{"formula": "AsCaPt", "sg": "P6̄m2", "case": "same cell size and shape as LaPtAs", "xc": "vdW-DF2", "(ρλ)_ab [10⁻¹⁶ Ω m²]": 15.52, "ρλ along the c-axis [10⁻¹⁶ Ω m²]": 19.77}
{"formula": "AgAu₃", "sg": "P6̄m2", "xc": "PBEsol", "(ρλ)_ab [10⁻¹⁶ Ω m²]": 7.864, "ρλ along the c-axis [10⁻¹⁶ Ω m²]": 11.11}